Calculated properties

formula & symmetry & system & theory & remark & substitution energy [eV] \\
\hline
silicon & - & Sb$_{Si}$ defect, 1-in-32 replacement & optB86b-vdW & doubtful: it includes the strain energy of another functional's geometry & 1.08 \\
TaNbW2S8 & Pmm2 & Sb substituting for W (site 2 of 2), 1 in 4 & PET-OMat-S (machine-learned potential) & doubtful: it includes the strain energy of another functional's geometry & 4.66 \\
HfZr3CN3 & Pmmm & W substituting for Hf, 1 in 4 & PBEsol & - & 3.79 \\
Mn$_{3}$Ba$_{2}$As$_{2}$O$_{2}$ & I$\bar{4}$m2 & Te$_{As}$ defect, 1-in-8 replacement & PBEsol & - & 0.47 \\
galena (PbS) & Fm-3m & Se substituting for S, 1 in 16 & PBE & - & 0.00 \\
ordered Hf$_{0.5}$Zr$_{0.5}$N & Pm & O$_{N}$ defect (site 1 of 6), 1-in-12 replacement & MACE-MPA-0 (machine-learned potential) & - & -1.24 \\
MoNbS$_{2}$Se$_{2}$ & P$\bar{6}$m2 & Sb$_{Se}$ defect, 1-in-8 replacement & r2SCAN+SOC & doubtful: it includes the strain energy of another functional's geometry & 1.70 \\
PtSnS$_{2}$Se$_{2}$ & P3m1 & Nb$_{Sn}$ defect, 1-in-4 replacement & r2SCAN+D3(BJ) & - & -1.37 \\
Mg$_{3}$SbBi & P3m1 & Li$_{Mg}$ defect (next to 3 Bi and 3 Sb), -0.8% (0001) epitaxial strain, dopant fraction 1/18 & PBEsol & - & -0.13 \\
Mg3GaAlO6 & R3m & Cl substituting for O (site 4 of 6), 1 in 24 & SevenNet-l3i5 (machine-learned potential) & - & 6.36 \\
TaWS4 & P-6m2 & Cl substituting for S (next to 3 Ta), 1 in 16 & PET-OMat-S (machine-learned potential) & doubtful: it includes the strain energy of another functional's geometry & -0.74 \\
rutile germanium dioxide & - & Al$_{Ge}$ defect, 1-in-8 replacement & MACE-MPA-0+D3(BJ) (machine-learned potential) & - & -2.45 \\
CdGa2GeN4 & I-4 & In substituting for Cd, under +1.5% of biaxial strain in the (001) plane, 1 in 4 & LDA & doubtful: it includes the strain energy of another functional's geometry & 0.22 \\
NbLuSe$_{4}$ & P$\bar{6}$m2 & Ti$_{Nb}$ defect, -1% (0001) epitaxial strain, dopant fraction 1/4 & PBE+D3(BJ) & - & -0.30 \\
V$_{3}$B$_{2}$ & P4/mbm & Ti$_{V}$ defect (6-fold site), 1-in-18 replacement & MACE-MPA-0 (machine-learned potential) & - & -0.02 \\
diiron arsenide & P4/nmm & Zn$_{Fe}$ defect (12-fold site), 1-in-16 replacement & r2SCAN & doubtful: it includes the strain energy of another functional's geometry & 0.96 \\
ordered Ga$_{0.75}$Al$_{0.25}$As & Cm & Ge$_{Al}$ defect (site 1 of 2), 1-in-4 replacement & PBE & doubtful: it includes the strain energy of another functional's geometry & 1.45 \\
TiMoAl10 & R-3 & Sn substituting for Al (next to 9 Al and 3 Ti), 1 in 40 & PET-OMAD-S (machine-learned potential) & - & 0.61 \\
AgMg$_{2}$ & I4/mmm & Cd$_{Mg}$ defect, 1-in-18 replacement & TPSS & doubtful: it includes the strain energy of another functional's geometry & -0.02 \\
tetragonal lanthanum oxychloride & P4/nmm & F$_{Cl}$ defect, 1-in-8 replacement & SevenNet-0+D3(BJ) (machine-learned potential) & - & -1.11 \\
1T-hafnium disulfide & P$\bar{3}$m1 & Cl$_{S}$ defect, 1-in-18 replacement & r2SCAN+D3(BJ) & - & -0.01 \\
RhLiO$_{2}$ & I4$_{1}$/amd & Zn$_{Li}$ defect, 1-in-8 replacement & PBE & - & 2.95 \\
Si$_{4}$CGe$_{3}$ & Amm2 & S$_{C}$ defect, 1-in-4 replacement & r2SCAN & doubtful: it includes the strain energy of another functional's geometry & -2.56 \\
GaInS$_{3}$ & R3c & Si$_{Ga}$ defect, 1-in-8 replacement & AM05 & doubtful: it includes the strain energy of another functional's geometry & 0.59 \\
ZrHf$_{2}$CN & R3m & O$_{N}$ defect, 1-in-7 replacement & SevenNet-l3i5 (machine-learned potential) & - & -1.44 \\
pyrite-type palladium diselenide & - & Co$_{Pd}$ defect, 1-in-8 replacement & PBE & - & 0.02 \\
monoclinic SSb2SeTe & P2/m & Ge_Sb defect (next to 2 S, 1 Se and 3 Te), substituted fraction x = 1/16 & PBE+D3(BJ) & doubtful & 0.16 \\
PtPdNi2Si4 & Pm & Au substituting for Pt, 1 in 4 & PBE & - & 1.90 \\
VTaC & P3m1 & N$_{C}$ defect, 1-in-9 replacement & r2SCAN & doubtful: it includes the strain energy of another functional's geometry & -1.27 \\
tantalum nitride & P6$_{3}$/mmc & C$_{N}$ defect, 1-in-18 replacement & LAK & doubtful: it includes the strain energy of another functional's geometry & 1.07 \\
Na$_{2}$HCl & C2/m & S$_{Cl}$ defect, in-plane biaxial strain of +0.5%, (10$\bar{1}$0) orientation (pseudocubic {211}), 1-in-9 substitution & MACE-MPA-0 (machine-learned potential) & - & 1.41 \\
wurtzite SiGe & P63mc & Bi substituting for Ge, 1 in 18 & r2SCAN & - & 1.85 \\